Calculated properties

rutile tin(IV) oxide, point defect C$_{\mathrm{Sn}}$, neutral, C relaxed off the site, like an interstitial beside a vacancy, 1e20 defects/cm³, averaged over directions by PBEsol (partly with r²SCAN force constants) + T-matrix and Boltzmann transport (remark: the same calculation in r2SCAN missed its lab check) → κ$_{lat}$ at 300 K with boundary scattering (L = 20 nm) 7.48 W/(m K), κ$_{lat}$ at 300 K with boundary scattering (L = 100 nm) 11.2 W/(m K), κ$_{lat}$ at 300 K with boundary scattering (L = 1000 nm) 15.6 W/(m K)
monoclinic ordered Hf$_{0.5}$Zr$_{0.5}$O$_2$ in P2$_1$, #4, point defect W$_{\mathrm{Hf}}$, an ordered alloy by r²SCAN with HSE06 band edges (remark: spin-orbit coupling matters here, and is left out; less sure for a partly filled d or f shell; a charge may not be stable; the host's gap may be too narrow) → (4-/3-) defect level above the top of the valence band 5.00 eV, (4-/3-) defect level below the bottom of the conduction band 0.70 eV
HCl* dissociation into Cl* and H* on N-covered Mo(110) (8.0 N atoms nm⁻²), 1.12 nm² cell by rev-vdW-DF2 → d$_{TS}$(Cl-H), breaking bond 1.49 Å, ν‡ (magnitude of the imaginary frequency, fixed slab) 635 cm⁻¹, total net Bader charge of the adsorbed species in the TS geometry -0.19 e, ZPE correction to E$_a$,fwd -0.08 eV
α-cristobalite SiO$_2$(101) at a single-silanol coverage of 4.9 groups/nm², etch step (*CH2)(*O)2SiF + HF(g) + H2O(g) → (*CH2)(*O)SiF2 + *OH + H2O(g) (HF breaking the Si-O back bond, with H2O as the proton's relay; CH2 in place of one of the site's O neighbours), 1.63 nm² cell by RPBE//r²SCAN+rVV10 (remark: r2SCAN+rVV10 missed its lab check on barriers) → energy barrier from the adsorbed reactants to the transition state 1.87 eV, transition state energy E$_{TS}$ referenced to the free reactants 1.08 eV, E$_a$,rev (from adsorbed products) 0.65 eV
wurtzite indium mononitride in P6$_3$mc, #186, point defect Zn$_{\mathrm{In}}$ by DD-RSH-CAM → r$_{min}$(Zn–N), charge state q = 0 2.00 Å, off-center distance of the Zn dopant, charge state 0 0.37 Å, r$_{min}$(Zn–N), charge state q = -1 2.09 Å, off-center distance of the Zn dopant, charge state -1 0.01 Å
m-hafnium(IV) oxide, interstitial tin diffusion, path: the lowest for long-range travel within one plane, charge +4 by r²SCAN (remark: a rival form or path lies close; not checked against measurements) → minimum eigenvalue of ΔP$_{ij}$ = P$_{ij}$(saddle) − ⟨P$_{ij}$(ground state)⟩, averaged over orientations, P being the elastic dipole tensor (positive for expansion) 2.0 eV, intermediate principal value of the saddle-point elastic dipole tensor relative to the orientation-averaged ground state (positive = expansive) 10.4 eV, max. principal value of the migration dipole tensor, transition state minus orientational average of the ground state (> 0 for expansion) 20.4 eV
bare Pnma-NiSi(010) (shortest cell edge along b), N atom (bonded to 2 N, and to Si of the surface) of intact adsorbed benzotriazole, coverage 0.89 per nm² by PBEsol ΔSCF on r²SCAN+rVV10 geometries (remark: its lab check passed, but had no case like this; the thin slab distorts; the surface is metastable, as it has a lower form) → N 1s core-level binding energy relative to E$_F$ (calibrated against one experimental peak) 399.64 eV
S at the Σ11 (113)[1-10] symmetric tilt grain boundary in fcc Cu, substituting for Cu, 3.14 solute atoms per nm² by r²SCAN + Landauer transport (remark: this method missed its lab check on pure metals' clean boundaries; may not be converged) → ΔRA relative to the clean boundary 0.416 fΩ m², RA 0.481 fΩ m², electron reflection coefficient R (mean) 35.2 %, ballistic Landauer conductance per unit area 0.7330 ×10¹⁵ S/m²